{"formula": "cubic cobalt monosilicide", "sg": "P213", "case": "Si_Co antisite paired with an Co interstitial, lowest-energy configuration found", "xc": "RPBE + dilute-defect thermodynamics", "remark": "not checked against measurements", "effective (Arrhenius) formation energy at 300 °C (stoichiometric crystal) [eV]": 5.82, "effective (Arrhenius) formation energy at 300 °C (0.2 at.% excess Co) [eV]": 6.39, "effective (Arrhenius) formation energy at 300 °C (0.2 at.% excess Si) [eV]": 4.68}
{"formula": "trigonal Ni2Al3", "sg": "P-3m1", "case": "Al(Ni) defect", "xc": "RPBE + dilute-defect thermodynamics", "remark": "not checked against measurements", "effective (Arrhenius) formation energy at 300 °C (stoichiometric crystal) [eV]": 0.51, "effective (Arrhenius) formation energy at 300 °C (0.2 at.% excess Al) [eV]": 0.00, "effective (Arrhenius) formation energy at 300 °C (0.2 at.% excess Ni) [eV]": 1.38}
{"formula": "cubic Al2Sc", "sg": "Fd-3m", "case": "V(Al) defect", "xc": "RPBE + dilute-defect thermodynamics", "remark": "the same calculation in r2SCAN missed its lab check on diffusion in compounds", "effective (Arrhenius) formation energy at 300 °C (stoichiometric crystal) [eV]": 1.39, "effective (Arrhenius) formation energy at 300 °C (0.2 at.% excess Al) [eV]": 1.85, "effective (Arrhenius) formation energy at 300 °C (0.2 at.% excess Sc) [eV]": 0.93}
{"formula": "orthorhombic Al3Ni", "sg": "Pnma", "case": "Ni(Al) defect, Wyckoff multiplicity 4, site symmetry .m.", "xc": "r2SCAN + dilute-defect thermodynamics", "remark": "not checked against measurements", "effective (Arrhenius) formation energy at 300 °C (stoichiometric crystal) [eV]": 1.50, "effective (Arrhenius) formation energy at 300 °C (0.2 at.% excess Al) [eV]": 3.00, "effective (Arrhenius) formation energy at 300 °C (0.2 at.% excess Ni) [eV]": 0.39}
{"formula": "trigonal Cu2Al3", "sg": "P-3m1", "case": "Cu(Al) defect, mult. 1, site sym. -3m.", "xc": "PBEsol + dilute-defect thermodynamics", "remark": "not checked against measurements", "effective (Arrhenius) formation energy at 300 °C (stoichiometric crystal) [eV]": 0.20, "effective (Arrhenius) formation energy at 300 °C (0.2 at.% excess Al) [eV]": 0.25, "effective (Arrhenius) formation energy at 300 °C (0.2 at.% excess Cu) [eV]": 0.15}
{"formula": "monoclinic Al8Mo3", "sg": "C2/m", "case": "V(Mo) defect, site with mult. 2, site symm. 2/m, unit cell with beta = 101°", "xc": "RPBE + dilute-defect thermodynamics", "remark": "the same calculation in r2SCAN missed its lab check on diffusion in compounds", "effective (Arrhenius) formation energy at 300 °C (stoichiometric crystal) [eV]": 1.58, "effective (Arrhenius) formation energy at 300 °C (0.2 at.% excess Al) [eV]": 0.22, "effective (Arrhenius) formation energy at 300 °C (0.2 at.% excess Mo) [eV]": 2.74}
{"formula": "Ru2Al3", "sg": "I4/mmm", "case": "Ru vacancy", "xc": "RPBE + dilute-defect thermodynamics", "remark": "the same calculation in r2SCAN missed its lab check on diffusion in compounds; uses lower magnetic states in which it wasn't relaxed", "effective (Arrhenius) formation energy at 300 °C (stoichiometric crystal) [eV]": 1.87, "effective (Arrhenius) formation energy at 300 °C (0.2 at.% excess Al) [eV]": 0.81, "effective (Arrhenius) formation energy at 300 °C (0.2 at.% excess Ru) [eV]": 2.94}
{"formula": "orthorhombic zirconium disilicide", "sg": "Cmcm", "case": "Si(i) defect, most stable open-site configuration found, dumbbells excluded", "xc": "r2SCAN + dilute-defect thermodynamics", "remark": "not checked against measurements", "effective (Arrhenius) formation energy at 300 °C (stoichiometric crystal) [eV]": 2.90, "effective (Arrhenius) formation energy at 300 °C (0.2 at.% excess Si) [eV]": 2.35, "effective (Arrhenius) formation energy at 300 °C (0.2 at.% excess Zr) [eV]": 4.00}
{"formula": "Al2Ti", "sg": "Cmmm", "case": "Ti vacancy, with the a axis shorter than b", "xc": "RPBE + dilute-defect thermodynamics", "remark": "the same calculation in r2SCAN missed its lab check on diffusion in compounds", "effective (Arrhenius) formation energy at 300 °C (stoichiometric crystal) [eV]": 1.26, "effective (Arrhenius) formation energy at 300 °C (0.2 at.% excess Al) [eV]": 0.54, "effective (Arrhenius) formation energy at 300 °C (0.2 at.% excess Ti) [eV]": 1.97}
{"formula": "cubic purple plague", "sg": "Fm-3m", "case": "Au(Al) defect", "xc": "RPBE + dilute-defect thermodynamics", "remark": "not checked against measurements", "effective (Arrhenius) formation energy at 300 °C (stoichiometric crystal) [eV]": 1.16, "effective (Arrhenius) formation energy at 300 °C (0.2 at.% excess Al) [eV]": 2.33, "effective (Arrhenius) formation energy at 300 °C (0.2 at.% excess Au) [eV]": 0.00}
{"formula": "rhombohedral Al5Mo", "sg": "R-3c", "case": "Mo(Al) defect, Wyckoff multiplicity 12, site symmetry 3.", "xc": "PBEsol + dilute-defect thermodynamics", "remark": "not checked against measurements", "effective (Arrhenius) formation energy at 300 °C (stoichiometric crystal) [eV]": 2.21, "effective (Arrhenius) formation energy at 300 °C (0.2 at.% excess Al) [eV]": 3.11, "effective (Arrhenius) formation energy at 300 °C (0.2 at.% excess Mo) [eV]": 0.00}
{"formula": "orthorhombic Ni5Al3", "sg": "Cmmm", "case": "Al(Ni) defect, mmm site, 2 equivalent positions per conventional cell, b axis longer than a", "xc": "RPBE + dilute-defect thermodynamics", "remark": "not checked against measurements", "effective (Arrhenius) formation energy at 300 °C (stoichiometric crystal) [eV]": 0.41, "effective (Arrhenius) formation energy at 300 °C (0.2 at.% excess Al) [eV]": 0.00, "effective (Arrhenius) formation energy at 300 °C (0.2 at.% excess Ni) [eV]": 0.83}